First-principles data

- Ga2Zn2ScY (P-3m1): DFT-PBEsol incompressibility 87 GPa
- AuY2Ge (Amm2): AM05 mean atomic volume 23.0 Å^3/atom